Simulation summary

When Y11CuW12O48 (C2/m) is calculated with r²SCAN+U (remark: the magnetic order is undecided), the net moment is 0.1 μB per atom.
When BiPdO4 (Cmmm) is calculated with r2SCAN meta-GGA, the volume is 13 Å³ per atom.
When Os3B4 (P63/mmc) is calculated with r2SCAN meta-GGA, the shear modulus is 221 GPa and the Young's modulus is 551 GPa.
We ran r2SCAN meta-GGA on a (100)-oriented orthorhombic Fe13Ga3 surface (Amm2) and found that its adsorption energy of whole NH3 in r2SCAN is -0.61 eV.
When a (113)-oriented tetragonal Pt5InSi surface (P4/mmm) is calculated with r2SCAN meta-GGA, the surface energy is 1.7 J/m².
We ran r2SCAN meta-GGA on orthorhombic CuVS3 (C2221) and found that its net moment is 0.0 μB per atom.
We ran r2SCAN meta-GGA on Zr2CoRu (Fm-3m) and found that its bulk modulus is 160 GPa.
We ran r2SCAN meta-GGA on a (101)-oriented orthorhombic NdCuO3 surface (Pbcm) and found that its surface energy is 1.0 J/m².
When trigonal Er2O2S (P-3m1) is calculated with r2SCAN meta-GGA, the volume is 16 Å³ per atom.
When tetragonal ordered MgSn0.5Si0.5P2 (I-4) is calculated with r²SCAN+rVV10, the net moment is 0.0 μB per atom.
When monoclinic Y2Hf3N6 (C2/m) is calculated with HSE06 hybrid DFT, the volume is 14 Å³ per atom.
When a (21-30)-oriented hexagonal LiFeO2 surface (P63mc) is calculated with r2SCAN meta-GGA, the surface energy is 1.0 J/m².
When trigonal TlCu18In9Ga8O36 (P-3m1) is calculated with r2SCAN meta-GGA, the bulk modulus is 149 GPa.
We ran a learned potential, on a structure that the potential relaxed and DFT didn't on rhombohedral Cs3Zn2As2 (R-3m) and found that its volume by a learned potential, on a structure that it relaxed and DFT didn't is 36.65 Å³ per atom, its formation energy by a learned potential, on a structure that it relaxed and DFT didn't is -0.424 eV per atom and its energy above rivals by a learned potential, on a structure that it relaxed and DFT didn't is 76 meV per atom.
When tetragonal KCo2Ge2 (I4/mmm) is calculated with r2SCAN meta-GGA, the bulk modulus is 17 GPa.
We ran r2SCAN meta-GGA on monoclinic Cu3MoAsSe3 (Cm) and found that its density is 5.78 g/cm³, its energy above competing phases is 87 meV/atom and its cohesive energy is 3.73 eV/atom.